We ran SCAN on tetragonal ZrSe2 in #141 (remark: doubtful: it includes the strain energy of another functional's geometry) and found that its energy relative to the P42/nmc structure is -137.4 meV/atom.